Computed values

Within r2SCAN+rVV10, the nonpolar orthorhombic Pbcn polymorph of HfO₂ at an Si cation fraction of 6.25% (0% biaxial strain relative to the polar phase's (001) plane, lowest-energy orientation for this phase, one Hf₃₀Si₂O₆₄ SQS cell) is found to have an ECN(Si) of 5.9, a mean Si bond length of 1.851 angstrom, an ECN(Hf) of 5.9, a mean Hf bond length of 2.098 angstrom, an ECN(O) of 2.8 and a mean O bond length of 2.071 angstrom. monoclinic ZrO₂, space group P21/c, with Si substituted on 6.25% of the cation sublattice (-1% biaxial strain relative to the polar phase's (001) plane, lowest-energy orientation for this phase, one Zr₃₀Si₂O₆₄ SQS cell) was studied in r2SCAN+rVV10 (remark: the monoclinic phase is strongly distorted), where its ECN(Si) equals 4.0, its mean Si bond length equals 1.661 angstrom, its ECN(Zr) equals 6.5, its mean Zr bond length equals 2.129 angstrom, its ECN(O) equals 3.0 and its mean O bond length equals 2.073 angstrom.